First-principles data

* gas-phase ligand exchange Ru(Me-amd)2(CO)2 + BH3 → RuH(Me-amd)(CO)2 + BH2N(C(CH3)(NCH3))(CH3), Me-amd: N,N'-dimethylacetamidinate: PW6B95-D3(BJ)//ωB97X-D3(BJ) (ωB97X-V for some structures) (remark: not checked against measurements) heat of reaction ΔH at 298 K -90.2 kJ mol⁻¹
* amorphous InGaZnO4 (cooled at 270 K/ps), 24 In atoms, defect-free, quenched sample 5: LAK on r2SCAN geometries (remark: such values missed their lab check, which had only other elements; a learned potential made the glass) overall mean magnitude of the ¹¹⁵In NMR quadrupolar coupling C_Q 212 MHz, mean absolute ¹¹⁵In quadrupolar coupling constant C_Q over the 14 sites coordinated by 5 O atoms 231 MHz, mean absolute ¹¹⁵In quadrupolar coupling constant C_Q over the 9 sites coordinated by 6 O atoms 174 MHz
* zinc-blende boron phosphide [#216], Sb<sub>P</sub>, 1 × 10²⁰ neutral defects per cubic centimeter: HSE06 (partly with r2SCAN force constants) + T-matrix and Boltzmann transport (remark: the same calculation in r2SCAN missed its lab check) 200 K lattice thermal conductivity 243 W/m-K, 400 K lattice thermal conductivity 128 W/m-K, 600 K lattice thermal conductivity 92.6 W/m-K
* α-cristobalite SiO2(101) with 4.9 single silanols per nm², etch step (*NH)(*O)2SiF + HF(g) → (*O)2SiF2···*NH2 (HF adding across the Si-N back bond; NH in place of one of the site's O neighbours), 1.63 nm² cell: r2SCAN+rVV10 equilibrium length of the newly formed Si-F bond in the optimized product structure 1.61 Å, equilibrium length of the newly formed N-H bond in the optimized product structure 1.02 Å
* GdScO<sub>3</sub> in its perovskite form, +2% biaxially strained (001) film, P21/m structure, pseudo-cubic axes a ≤ b, single-domain fixed-strain response at 0 K: DFT (LDA) (remark: not checked against measurements) Tr(ε<sub>static</sub>)/3 25.9, static dielectric constant perpendicular to the film 21.2, static dielectric constant along a 26.8, static ε<sub>r</sub> along b 29.8, static dielectric constant along c 21.1
* bare Mo(110) surface, C atom (bonded to 2 H and C, and to 3 Mo of the surface) of intact adsorbed (2,4-dimethylpentadienyl)(ethylcyclopentadienyl)ruthenium, θ = 0.89 nm⁻²: r2SCAN ΔSCF on r2SCAN+rVV10 geometries (remark: not checked against measurements; partly dissociated, with a bond stretched by over 18%) core-level C 1s binding-energy shift (relative to C bonded to 2 H, C and Ru in gaseous Ru(EtCp)(dmpd), after adding the adsorbate-free surface's work function) -0.02 eV, initial-state part of the C 1s shift (relative to C bonded to 2 H, C and Ru in gaseous Ru(EtCp)(dmpd), after adding the adsorbate-free surface's work function) 2.36 eV, final-state (screening) part of the C 1s shift (relative to C bonded to 2 H, C and Ru in gaseous Ru(EtCp)(dmpd), after adding the adsorbate-free surface's work function) -2.38 eV
* 3C-silicon carbide [#216], Al<sub>i</sub>, in the q = +3 charge state: DFT-HSE06 onsite force constant Φ<sub>ii</sub> of the aluminum atom along any direction 31.4 eV/Å²
* Si–N scission reaction between F⁻ and a water-solvated silicon nitride cluster (SiF<sub>3</sub>-NH<sub>2</sub>), with 3 extra explicit water molecules and 1 M etchant, via an associative route: PBE0-D3(BJ)/SMD//B3LYP-D4 (remark: this method missed its lab check) G<sub>rel</sub> of the product complex (25 °C, reference: infinitely separated reactants) -48.4 kJ mol⁻¹
* antipolar o-HfO<sub>2</sub> (Pbca) with 12.5% of cation sites occupied by Gd and 12.5% by Nb, no applied stress, one SQS realization with cell contents Hf<sub>24</sub>Gd<sub>4</sub>Nb<sub>4</sub>O<sub>64</sub>: HSE06 on r2SCAN+rVV10 geometries (remark: not checked against measurements; 4f levels left out) calculated band gap E<sub>g</sub> (counting any defect levels) 4.36 eV
* HfV<sub>2</sub>H<sub>4</sub> (hafnium vanadium hydride) [#88], geometry optimized at the r²SCAN level: DFT-r2SCAN average Fermi velocity 2.89 ×10⁵ m/s
* pristine GaAs(110), reacted HBr (split into Br (on Ga) and H (on As)), θ = 0.74 nm⁻²: r2SCAN on r2SCAN+rVV10 geometries (remark: other products may be lower) change in the vacuum energy level from the adsorbate-free to the adsorbate-covered surface 0.30 eV
* a-GaZnO (Ga:Zn = 1:5), Zn atom (bonded to 4 O; 3.20 Å from the defect) at an O vacancy holding two H (charge 0; as two H on metals; the missing O was bonded to 2 Ga and 1 Zn; nearest metals Ga at 1.7 Å, Zn at 1.9 Å, Ga at 2.9 Å, Zn at 3.4 Å and Zn at 3.6 Å): LAK on r2SCAN geometries (remark: such values missed their lab check; a learned potential made the glass; includes a lasting rearrangement of the glass; the sign means little, as η is near 1) zinc-67 quadrupolar coupling C_Q 17.2 MHz
* Al-site Cu at the [1-10] symmetric tilt Σ3 (111) grain boundary in CsCl-type NiAl, on an Al site at a distance of 1.8 Å from the grain boundary plane, 1 solute atom per 0.57 nm² of boundary: DFT-r2SCAN (remark: not checked against measurements) impurity segregation energy with respect to a substitutional lattice site in bulk NiAl (negative if bound) 0.13 eV
* isolated B atom on a suspended pristine bilayer of hexagonal SiO<sub>2</sub>, saddle-point configuration for penetration: r2SCAN+rVV10 highest harmonic wavenumber of the guest with the sheet frozen 218 cm^-1, guest harmonic frequency ω (mode 2 in descending order, sheet held rigid) 198 cm^-1, harmonic wavenumber of the guest with the sheet held still (3rd highest mode, negative if imaginary) -146 cm-1
* gas-phase reaction Co(tmeda)Cl2 → Co(CH3N(CH2)CH2CH2N(CH3)CH3)Cl + HCl, tmeda: tetramethylethylenediamine: CCSD(T)//PBE0-D3(BJ) (remark: not checked against measurements; a ground state's spin is unsure) ΔH<sub>rxn</sub> at 298 K 262.4 kJ mol⁻¹
* vitreous LaAlO<sub>3</sub>, reaction La-O + H2O → La-OH + H-O of one molecule with one La-O bond, attack at La in 8-fold O coordination, breaking a typical 2.5 Å bond to O, which has 1 Al and 3 La nearest neighbors and bond angles of 92°, 98° and 104° with that bond: r2SCAN+rVV10 (remark: not checked against measurements; a learned potential made the glass; other bonds change too; the search is unsure in glasses with a metal) ΔE(free molecule + empty glass → pre-reaction complex) -0.62 eV
* Cu–Ba pair (neutral atoms, isolated), lowest electronic state found, head-on collision, vs. center-of-mass energy: scalar-relativistic Hartree-Fock (remark: not checked against measurements) r<sub>min</sub> at 3 eV 2.112 Å, r<sub>min</sub> at 10 eV 1.697 Å, r<sub>min</sub> at 30 eV 1.398 Å, r<sub>min</sub> at 100 eV 1.109 Å, r<sub>min</sub> at 300 eV 0.878 Å, r<sub>min</sub> at 1000 eV 0.644 Å
* the reaction cyclo[C(CCH2)CHCHCHCH]* → cyclo[C(CCH)CHCHCHCH]* + H* on Al/Ir-terminated IrAl(110): RPBE//rev-vdW-DF2 transition-state energy relative to the adsorbed reactant 0.79 eV, transition-state energy relative to the gas-phase reactant -0.50 eV
* amorphous 5:1:3 indium-gallium-zinc oxide, O atom (bonded to 1 Ga and 3 Zn; 3.19 Å from the defect) at an O vacancy holding one H (charge -1; as H on metal; the missing O was bonded to 1 Ga and 2 Zn; nearest metals Zn at 2.0 Å, Zn at 2.0 Å, Ga at 2.1 Å, In at 2.6 Å and Ga at 3.3 Å): DFT-r2SCAN (remark: such values missed their lab check; a learned potential made the glass; metals trap two of the electrons, and in HSE06 such forms are almost never as stable as charge +1) ¹⁷O quadrupolar coupling constant C_Q -1.49 MHz, quadrupolar asymmetry parameter η<sub>Q</sub> 0.41
* LaAl<sub>2</sub>Ge<sub>2</sub> (lanthanum aluminum germanide) [#164], geometry optimized at the r²SCAN level: LAK + Boltzmann transport with a constant mean free path (remark: the same calculation in r2SCAN missed its lab check; so anisotropic that a polycrystal's value can lie far from the mean) initial slope dρ_H/dB of the ordinary Hall resistivity for B ∥ a at 295 K (negative if electron-like) -5.36 ×10⁻¹⁰ m³/C, ordinary Hall resistivity per unit field ρ<sub>H</sub>/B at 295 K for weak B along c (negative for electron-like conduction) -1.97 ×10⁻¹⁰ m³/C, ordinary ⟨R<sub>H</sub>⟩ (295 K, B → 0, orientation average) -4.23 ×10⁻¹⁰ m³/C
* gaseous BCl2(NHMe)⁻, doublet, anion of: dichloro(methylamino)borane: ωB97X-D3(BJ) (remark: the ion is at best metastable) Hirshfeld charge of the boron atom -0.12 e, minimum Hirshfeld charge on a single Cl atom -0.30 e, highest net charge on an individual chlorine atom from Hirshfeld population analysis -0.29 e, Hirshfeld charge on the methylamido ligand -0.28 e, Hirshfeld spin density on B 0.62, lowest spin population on an individual chlorine atom from Hirshfeld analysis 0.10
* Si at the coincidence interface of Ru(0001) with O-terminated α-quartz SiO2(0001), substituting for Ru 0.9 Å from the interface plane, one solute atom per 0.82 nm², matched at 13:4 surface cells, rotated by 13.9°, SiO2 strained by -0.9% and -0.9%: DFT-r2SCAN (remark: not checked against measurements; an idealized interface, with no sites tried inside the SiO2; a lower, rearranged form isn't counted) segregation energy from substitutional solution in bulk ruthenium (negative when the solute is bound) -1.03 eV
* gas-phase ion-pair formation e⁻ + B(vinyl)2 → B(vinyl)⁺ + C2H3⁻ + e⁻: r2SCAN-D4//ωB97X-D3(BJ) (remark: not checked against measurements) minimum energy thermochemically required for the reaction at 0 K 12.13 eV
* amorphous 10:1:1 indium-gallium-zinc oxide, In atom (bonded to 6 O; 3.54 Å from the defect) at an O vacancy (charge +2; the missing O was bonded to 4 In; nearest metals In at 2.3 Å, In at 2.4 Å, In at 2.4 Å, In at 2.8 Å and In at 3.4 Å): LAK on r2SCAN geometries (remark: such values missed their lab check, which had only other elements; a learned potential made the glass; the sign means little, as η is near 1) quadrupole coupling constant C_Q of ¹¹⁵In -115 MHz
* (2×1)-reconstructed Si(100) with each dimer atom capped by a single H compared with amorphous SiO<sub>2</sub> bearing 4.1 OH/nm², initial uptake of Si2H6 with no inhibitor, 10 Pa precursor partial pressure: transition-state theory on HSE06-D3(BJ)//r2SCAN+rVV10 (no better than guessing on published processes) (remark: r2SCAN+rVV10 missed its lab check on sticking probabilities; first steps on ideal surfaces, not a film's selectivity; one patch of a glass that a learned potential made; the slab has a lower form; this approach missed its lab check on selectivity) log10(uptake rate on H-terminated Si / uptake rate on SiO<sub>2</sub>) at 400 °C -4.4, log10(uptake rate on H-terminated Si / uptake rate on SiO<sub>2</sub>) at 500 °C -3.6, log10(uptake rate on H-terminated Si / uptake rate on SiO<sub>2</sub>) at 600 °C -3.1
* monoclinic hafnia, As<sub>i</sub>, atoms exchanged with reservoirs of the pure elements: DFT-HSE06 (remark: a lower state may be missing; an unsure finite-size correction; not checked against measurements) defect formation energy at the valence band maximum (q = +5) -5.98 eV
* gas-phase dissociative ionization e⁻ + PMe2(OtBu) → PMe2 + OtBu⁺ (rearranged) + 2 e⁻: B2GP-PLYP-D3(BJ)//ωB97X-D3(BJ) (remark: not checked against measurements) minimum energy thermochemically required for the reaction at 0 K 9.48 eV
* β-gallium(III) oxide, Si<sub>Ga</sub>-V<sub>Ga</sub>, charge -1, spin 1/2, on the Ga site with 4 O at a mean 1.84 Å and the Ga site with 4 O at a mean 1.84 Å, about Cs symmetry, nucleus: Ga with 4 O at 1.83 to 1.87 Å, 4.14 Å from the atom with the most spin, mean of 2 alike: DD-PBE0 on HSE06 geometries (remark: this charge is never the stable one; the sign means little, as η is near 1) nuclear quadrupole coupling constant (NQCC) of gallium-69 16.3 MHz
* gaseous ReCl, name: rhenium monochloride: ωB97M-V//ωB97X-D3(BJ) (remark: a ground state's spin is unsure) Re 6s weight in the hole orbital created by vertical ionization 73 %, Re 5d weight in the hole orbital created by vertical ionization 25 %, hole-orbital RMS radius (vertical ionisation) 1.7 Å
* ZnO (P63mc) with Ge on 2.08% of the Zn sites (8.8×10²⁰ cm⁻³), periodic array of neutral dopants, at the undoped r2SCAN lattice, no spin-orbit coupling: HSE06 on r2SCAN geometries (remark: not checked against measurements) E<sub>F</sub> − E<sub>C</sub> (rigid-band approximation, undoped host at the same electron concentration) 1.443 eV, rigid-band DOS at E<sub>F</sub> of the host at the same n-type carrier concentration 2.5e+21 per eV per cm³
* gas-phase dissociation GeMe2F2 → GeMeF2 + CH3: r2SCAN-D4//ωB97X-D3(BJ) (remark: not checked against measurements) dissociation energy at 0 K 3.22 eV
* a-HfO<sub>2</sub> and a-SiO<sub>2</sub> between two TiN(001) electrodes (+1.7 O/nm²), Al on Hf's site (2.4 Å into the amorphous HfO2 from the electrode's outer plane; nearest its centre are Al at 0.0 Å, O at 1.8 Å and O at 1.9 Å) in a stack: PBEsol on r2SCAN geometries (remark: atoms' shifts narrowly missed their lab check; one small model of the interface; includes a wider rearrangement of the stack) initial-state O 1s BE with the defect minus that without it, for one atom 1.8 Å from the defect center -0.26 eV, defect-induced ΔE<sub>B</sub>(O 1s) (initial state, one atom 1.9 Å from the defect center, lower of 2 distinct values there) -0.32 eV, average initial-state O 1s BE shift due to the defect for the 2 atoms in the higher-valued of 2 groups 1.9 Å from its center -0.18 eV, initial-state O 1s BE with the defect minus that without it, for one atom 2.1 Å from the defect center -0.06 eV, initial-state N 1s BE with the defect minus that without it, for one atom 2.4 Å from the defect center -0.14 eV, average initial-state Hf 4f BE shift due to the defect for the 2 atoms in the lower-valued of 2 groups 3.1 Å from its center -0.15 eV